Simulation summary

## Ta(110) on LaOCl(001) (matlockite structure)
r2SCAN+rVV10 results
interfacial separation: 2.01 Å

## TiAl(101) on Hf-ended SrHfO3(101) (orthorhombic perovskite structure)
r2SCAN+rVV10 results
interfacial separation: 1.44 Å

## Mo(110) on TiO2(101) (anatase structure)
r2SCAN+rVV10 results
interfacial separation: 1.70 Å

## RuAl(110) on CaF2(110) (fluorite structure)
r2SCAN+rVV10 results
interfacial separation: 2.10 Å

## Ir(111) on Sr-ended SrHfO3(010) (orthorhombic perovskite structure)
r2SCAN+rVV10 results
interfacial separation: 2.36 Å

## Rh(111) on MgO(001) (rock salt structure)
r2SCAN+rVV10 results
interfacial separation: 2.54 Å

## Ni(111) on ZrO2(210) (polar orthorhombic hafnia structure)
r2SCAN+rVV10 results
interfacial separation: 1.64 Å

## HfO2(001) (tetragonal zirconia type)–Pd(111) interface
r2SCAN+rVV10 results
interfacial separation: 2.01 Å

## HfO2(111) (baddeleyite type)–Au(111) interface
r2SCAN+rVV10 results
interfacial separation: 2.11 Å

## rutile-type SnO2(110)–Mo(110) interface
r2SCAN+rVV10 results
interfacial separation: 1.51 Å

## CoAl(110) on Sr-ended SrZrO3(101) (orthorhombic perovskite structure)
r2SCAN+rVV10 results
interfacial separation: 2.36 Å

## ZrO2(110) (polar orthorhombic hafnia type)–TiAl(101) interface
r2SCAN+rVV10 results
interfacial separation: 1.09 Å

## In(101) on Ta2O5(110) (B-type pentoxide structure)
r2SCAN+rVV10 results
interfacial separation: 2.25 Å

## orthorhombic perovskite-type SrHfO3(001)–RuAl(110) interface
r2SCAN+rVV10 results
interfacial separation: 1.82 Å

## monoclinic tungsten trioxide-type WO3(001)–Ag(111) interface
r2SCAN+rVV10 results
interfacial separation: 1.90 Å

## Al-terminated γ-LiAlO2-type LiAlO2(101)–Sb(0001) interface
r2SCAN+rVV10 results
interfacial separation: 2.06 Å

## Ga2O3(0001) (corundum type)–Re(0001) interface
r2SCAN+rVV10 results
interfacial separation: 2.15 Å

## fluorite-type ThO2(111)–AgMg(110) interface
r2SCAN+rVV10 results
interfacial separation: 2.32 Å

## monoclinic tungsten trioxide-type WO3(001)–Pt(111) interface
r2SCAN+rVV10 results
interfacial separation: 1.95 Å

## scheelite-type LiYF4(112)–TiN(001) interface
r2SCAN+rVV10 results
interfacial separation: 1.96 Å

## TiO2(101) (anatase type)–Rh(111) interface
r2SCAN+rVV10 results
interfacial separation: 1.87 Å

## B-type pentoxide-type Ta2O5(111)–Mo(110) interface
r2SCAN+rVV10 results
interfacial separation: 1.45 Å

## Ag(001) on PbO(001) (litharge structure)
r2SCAN+rVV10 results
interfacial separation: 2.76 Å

## Bi(0001) on TaN(110) (rock salt structure)
r2SCAN+rVV10 results
interfacial separation: 2.59 Å